DFT results

## RbK2AcI6 (space group R3)
r2SCAN+rVV10 results
formation energy: -1.71 eV per atom